First-principles data

Formula & Space group & System & Method & Cell volume per atom [Å^3/atom] \\
\hline
ZrMgN2 & R-3m, #166 & -3% biaxial strain in the (0001) plane & PET-OMat-S (machine-learned potential) & 11 \\